Computed values

We ran r2SCAN with independent particles and HSE06's gap, where absorption reaches 1 per μm on alpha-SrSiO3 (gap: HSE06, wavelength: 589, thickness: 500) (remark: by direct transitions alone, 0.69 eV above the indirect gap) and found that its photon energy at which the absorption coefficient reaches 1 μm⁻¹ is 7.10 eV.
When ZnAlSbTe (space group R3m) is calculated with r2SCAN+rVV10 with independent particles and HSE06's gap, where absorption reaches 1 per μm (remark: 0.30 eV above the gap), the photon energy at which the absorption coefficient reaches 1 μm⁻¹ is 2.36 eV.
When SnSrGeO5 (space group No. 15) is calculated with r2SCAN with independent particles and HSE06's gap, where absorption reaches 1 per μm (remark: by direct transitions alone, 0.50 eV above the indirect gap), the photon energy at which the absorption coefficient reaches 1 μm⁻¹ is 4.86 eV.
We ran r2SCAN with independent particles and HSE06's gap, where absorption reaches 1 per μm on CuPt-ordered InGaP2 (space group R3m) (gap: HSE06, wavelength: 589, thickness: 500) and found that its photon energy at which the absorption coefficient reaches 1 μm⁻¹ is 1.88 eV.
When SnGaCuSe4 (space group No. 82) is calculated with r2SCAN with independent particles and HSE06's gap, where absorption reaches 1 per μm, the photon energy at which the absorption coefficient reaches 1 μm⁻¹ is 1.47 eV.
When thortveitite (Sc2Si2O7) (space group C2/m) (gap: HSE06, wavelength: 589, thickness: 500) is calculated with r2SCAN with independent particles and HSE06's gap, where absorption reaches 1 per μm (remark: by direct transitions alone, 0.31 eV above the indirect gap), the photon energy at which the absorption coefficient reaches 1 μm⁻¹ is 6.70 eV.
When Ru2Ba3O9 (space group No. 15) (gap: HSE06, wavelength: 589, thickness: 30) is calculated with r2SCAN+U with independent particles and HSE06's gap, where absorption reaches 1 per μm (remark: by direct transitions alone, 0.05 eV above the indirect gap), the photon energy at which the absorption coefficient reaches 1 μm⁻¹ is 1.63 eV.
When DyAsTe (space group No. 62) is calculated with an independent-particle absorption spectrum (r2SCAN, shifted to HSE06's gap) (remark: by direct transitions alone, 0.12 eV above the indirect gap), the photon energy at which the absorption coefficient reaches 1 μm⁻¹ is 0.70 eV.
When Cu2CdSiTe2S2 (space group C2) (gap: HSE06, wavelength: 589, thickness: 500) is calculated with r2SCAN with independent particles and HSE06's gap, where absorption reaches 1 per μm, the photon energy at which the absorption coefficient reaches 1 μm⁻¹ is 1.77 eV.
When HgCu2GeSeS3 (space group No. 8) is calculated with r2SCAN with independent particles and HSE06's gap, where absorption reaches 1 per μm, the photon energy at which the absorption coefficient reaches 1 μm⁻¹ is 0.99 eV.
When Cd8Te7Se (space group F-43m) is calculated with an independent-particle absorption spectrum (r2SCAN, shifted to HSE06's gap), the photon energy at which the absorption coefficient reaches 1 μm⁻¹ is 1.43 eV, the Δn(ω→0) in the IPA is 0.000, the polarization-dependent absorption edge shift is 0.00 eV, the n(0) (IPA) is 2.65, the IPA optical dielectric constant is 7.05 and the maximum theoretical power conversion efficiency (PCE) of a solar absorber layer 100 nm thick is 17.6 %.
When SnBeP2 (space group No. 122) is calculated with r2SCAN with independent particles and HSE06's gap, where absorption reaches 1 per μm (remark: by direct transitions alone, 0.98 eV above the indirect gap), the photon energy at which the absorption coefficient reaches 1 μm⁻¹ is 2.61 eV.
We ran r2SCAN+U with independent particles and r2SCAN+U's gap, where absorption reaches 1 per μm on CuLa2O4 (space group No. 64) (remark: by direct transitions alone, 0.20 eV above the indirect gap) and found that its photon energy at which the absorption coefficient reaches 1 μm⁻¹ is 1.89 eV.
We ran r2SCAN+rVV10 with independent particles and HSE06's gap, where absorption reaches 1 per μm on AlCa3As3 (space group No. 62) (remark: 0.55 eV above the gap) and found that its photon energy at which the absorption coefficient reaches 1 μm⁻¹ is 1.87 eV.
We ran r2SCAN with independent particles and HSE06's gap, where absorption reaches 1 per μm on MgN6 (space group No. 70) (remark: by direct transitions alone, 0.11 eV above the indirect gap) and found that its photon energy at which the absorption coefficient reaches 1 μm⁻¹ is 5.77 eV.
When Zr4YO9 (space group No. 1) is calculated with r2SCAN with independent particles and HSE06's gap, where absorption reaches 1 per μm (remark: by direct transitions alone, 0.13 eV above the indirect gap), the photon energy at which the absorption coefficient reaches 1 μm⁻¹ is 1.09 eV.